Computed values

Ti-doped Cu Σ5 (310)[001] symmetric tilt grain boundary (fcc), Cu substitutional site, 3.3 Å off the boundary plane, 1 solute/0.81 nm² by r²SCAN (remark: this method missed its lab check) => segregation energy ΔE_seg from a bulk Cu substitutional site (negative if bound) -0.03 eV